hafnium zirconium oxide (HfZrO4) (Pc, monoclinic), defect pair of nitrogen on the oxygen site and strontium on the hafnium site (NO–SrHf), polar orthorhombic phase, Hf and Zr in alternate (001) planes, charge +2, spin 1/2, on the O site with 2 Hf and 1 Zr at a mean 2.11 Å, about C1 symmetry, nucleus: Hf with 7 O at 2.01 to 2.35 Å and 1 N at 2.65 Å, 2.65 Å from the atom with the most spin
functional: r2SCAN on HSE06 geometries
site spin magnetisation (Voronoi-cell integration): 0.001 electrons

cubic Y2O3 (Ia-3), Hf on Y's site next to a vacancy of Y, charge -1, spin 1/2, on the Y site with 6 O at a mean 2.28 Å and the Y site with 6 O at a mean 2.28 Å, about C1 symmetry, nucleus: Y with 6 O at 2.11 to 2.40 Å, 2.4 Å from the atom with the most spin
functional: DD-PBE0 on HSE06 geometries
remark: this charge is never the stable one
site spin magnetisation (Voronoi-cell integration): -0.005 electrons

zircon (ZrSiO4), defect pair of fluorine on the oxygen site and nitrogen on the oxygen site (FO–NO), charge -1, spin 1/2, about Cs symmetry, nucleus: F with 1 Si at 1.67 Å and 2 Zr at 2.26 to 2.57 Å, part of the defect, 2.26 Å from the atom with the most spin
functional: PBEsol on HSE06 geometries
remark: this charge is never the stable one
site spin magnetisation (Voronoi-cell integration): 0.029 electrons

4H-SiC (P6_3mc, hexagonal), defect pair of titanium on the silicon site and a nitrogen interstitial defect (Ti_{Si}–N_{i}), 4H polytype, charge 0, spin 1/2, on the quasi-cubic site of Si, about Cs symmetry, nucleus: C with 1 N at 1.34 Å, 2 Si at 1.85 Å and 1 Ti at 2.05 Å, 1.34 Å from the atom with the most spin
functional: r2SCAN on HSE06 geometries
site spin magnetisation (Voronoi-cell integration): 0.138 electrons

β-Si3N4, technetium on the silicon site (TcSi), charge 0, spin 1/2, about Cs symmetry, nucleus: Si with 4 N at 1.71 to 1.75 Å, 3.01 Å from the atom with the most spin, mean of 2 alike
functional: HSE06
site spin magnetisation (Voronoi-cell integration): 0.004 electrons
d contribution to the site's PAW-sphere spin magnetisation: 0.002 electrons

gallium phosphide (GaP), defect pair of magnesium on the gallium site and a phosphorus monovacancy (MgGa–VP), charge -3, spin 1/2, about Cs symmetry, nucleus: Ga with 4 P at 2.35 to 2.38 Å, 4.17 Å from the atom with the most spin, mean of 2 alike
functional: HSE06
site spin magnetisation (Voronoi-cell integration): 0.026 electrons
spin-up minus spin-down s occupation in the atom's PAW sphere: 0.008 electrons
PAW-sphere p spin population of the atom: 0.013 electrons
d contribution to the site's PAW-sphere spin magnetisation: 0.004 electrons

Si, defect pair of a substitutional aluminum dopant and a substitutional tellurium dopant (AlSi–TeSi), charge 0, spin 1/2, about C3v symmetry, nucleus: Si with 3 Si at 2.34 Å and 1 Te at 2.62 Å, with the most spin, mean of 3 alike
functional: HSE06
remark: the cell is far too small for this state
site spin magnetisation (Voronoi-cell integration): 0.084 electrons
spin-up minus spin-down s occupation in the atom's PAW sphere: 0.002 electrons
PAW-sphere p spin population of the atom: 0.026 electrons
d contribution to the site's PAW-sphere spin magnetisation: 0.001 electrons

gallium nitride (GaN), defect pair of arsenic on the nitrogen site and scandium on the gallium site (AsN–ScGa), charge +2, spin 1, about Cs symmetry, nucleus: Sc with 4 N at 2.04 to 2.26 Å, 1 As at 2.52 Å and 3 Ga at 2.73 Å, part of the defect, 2.52 Å from the atom with the most spin
functional: r2SCAN on HSE06 geometries
site spin magnetisation (Voronoi-cell integration): 0.000 electrons

polar orthorhombic HfO2 (Pca2_1, orthorhombic), defect pair of tantalum on the hafnium site and zirconium on the hafnium site (TaHf–ZrHf), charge -1, spin 1, about C1 symmetry, nucleus: Hf with 7 O at 2.05 to 2.22 Å, 3.46 Å from the atom with the most spin
functional: HSE06
remark: the electron may be partly the host's own
site spin magnetisation (Voronoi-cell integration): 0.011 electrons
spin-up minus spin-down s occupation in the atom's PAW sphere: 0.001 electrons
d contribution to the site's PAW-sphere spin magnetisation: 0.010 electrons

diamond-cubic Ge (Fd-3m), Ru on Ge's site, at the measured lattice, charge -1, spin 1/2, about C3v symmetry, nucleus: Ru with 4 Ge at 2.34 to 2.37 Å, part of the defect and with the most spin
functional: HSE06
remark: sensitive to the k-mesh
site spin magnetisation (Voronoi-cell integration): 0.427 electrons
spin-up minus spin-down s occupation in the atom's PAW sphere: 0.002 electrons
PAW-sphere p spin population of the atom: 0.023 electrons
d contribution to the site's PAW-sphere spin magnetisation: 0.289 electrons
f-orbital spin population in the atom's PAW sphere: -0.001 electrons

HfSiO4 (I41/amd), F on O's site next to a vacancy of O, charge -2, spin 1/2, about Cs symmetry, nucleus: Si with 4 O at 1.64 to 1.70 Å, 2.74 Å from the atom with the most spin
functional: PBEsol on HSE06 geometries
site spin magnetisation (Voronoi-cell integration): -0.007 electrons

diamond (C), defect pair of a substitutional aluminum dopant and a substitutional boron dopant (AlC–BC), charge +1, spin 1/2, about Cs symmetry, nucleus: Al with 3 C at 1.80 to 1.84 Å and 1 B at 1.92 Å, part of the defect, 1.84 Å from the atom with the most spin
functional: PBEsol on HSE06 geometries
remark: probably depends on the cell's size
site spin magnetisation (Voronoi-cell integration): 0.041 electrons

monoclinic ZrO2 (P2_1/c, monoclinic), defect pair of chlorine on the oxygen site and a fluorine interstitial defect (Cl_{O}–F_{i}), charge -1, spin 1/2, on the O site with 3 Zr at a mean 2.09 Å, about C1 symmetry, nucleus: Zr with 6 O at 2.12 to 2.30 Å and 1 Cl at 2.48 Å, with the most spin
functional: r2SCAN on HSE06 geometries
site spin magnetisation (Voronoi-cell integration): 0.384 electrons

indium gallium zinc oxide (InGaZnO4) (P2/m, monoclinic), defect pair of nitrogen on the oxygen site and tungsten on the indium site (NO–WIn), Ga and Zn ordered in rows, charge +1, spin 1/2, on the In site with 6 O at a mean 2.19 Å and the O site with 1 Ga and 3 In at a mean 2.15 Å, about Cs symmetry, nucleus: W with 1 N at 1.80 Å and 5 O at 2.02 to 2.33 Å, part of the defect and with the most spin
functional: r2SCAN on HSE06 geometries
remark: sensitive to the k-mesh
site spin magnetisation (Voronoi-cell integration): 0.753 electrons

hexagonal La2O3 (P-3m1), N on O's site next to Si on La's site, charge +1, spin 1/2, on the O site with 6 La at a mean 2.73 Å, about Cs symmetry, nucleus: La with 6 O at 2.35 to 2.88 Å and 1 N at 2.75 Å, 2.75 Å from the atom with the most spin, mean of 2 alike
functional: r2SCAN on HSE06 geometries
remark: this charge is never the stable one
site spin magnetisation (Voronoi-cell integration): -0.004 electrons

rutile SnO2 (P42/mnm), Ir on Sn's site, charge +1, spin 1, about D2h symmetry, nucleus: Ir with 6 O at 1.94 to 1.97 Å, part of the defect and with the most spin
functional: HSE06
site spin magnetisation (Voronoi-cell integration): 1.223 electrons
spin-up minus spin-down s occupation in the atom's PAW sphere: 0.067 electrons
PAW-sphere p spin population of the atom: 0.007 electrons
d contribution to the site's PAW-sphere spin magnetisation: 1.239 electrons

indium phosphide (InP), sodium on the indium site (NaIn), charge -1, spin 1/2, about C3v symmetry, nucleus: In with 4 P at 2.50 to 2.58 Å, 5.17 Å from the atom with the most spin, mean of 6 alike
functional: r2SCAN on HSE06 geometries
site spin magnetisation (Voronoi-cell integration): -0.001 electrons

sinoite (Si2N2O), chromium on the silicon site (CrSi), charge 0, spin 1, about C1 symmetry, nucleus: Si with 1 O at 1.62 Å and 3 N at 1.72 Å, 3.06 Å from the atom with the most spin
functional: DD-PBE0 on HSE06 geometries
site spin magnetisation (Voronoi-cell integration): 0.007 electrons